First-principles data

HgZnSeTe (R3m) by Stillinger-Weber (force field) -> bulk elastic modulus 53 GPa
Mg2Al (Cmcm) by SevenNet-l3i5 (machine-learned potential) -> bulk elastic modulus 45 GPa
beta-Co by MACE-MPA-0 (machine-learned potential) -> bulk elastic modulus 206 GPa [measured: bulk modulus 187 GPa (fcc)]
ordered Ba0.5Sr0.5Cd (#160) by DFT (PBEsol) -> bulk elastic modulus 15 GPa
Cu3Ag5 (#10) by MACE-MPA-0 (machine-learned potential) -> bulk elastic modulus 93 GPa
Co2W5CrMo4 (#12) by DFT (r2SCAN) -> bulk elastic modulus 275 GPa
LiSb3O8 (#12) by SevenNet-0 (machine-learned potential) -> bulk elastic modulus 30 GPa
B2AsSb (#160) by DFT (r2SCAN) -> bulk elastic modulus 118 GPa
SnAu6Pd (#139), on the lattice of PdAu6Ga by DFT (PBEsol) -> bulk elastic modulus 204 GPa
Sc2ZnO (#166) by DFT (LDA) -> bulk elastic modulus 119 GPa
Al6CuNi2 (#71) by DFT (PBEsol) -> bulk elastic modulus 115 GPa
Cu5Hg (#189) by BLYP -> bulk elastic modulus 130 GPa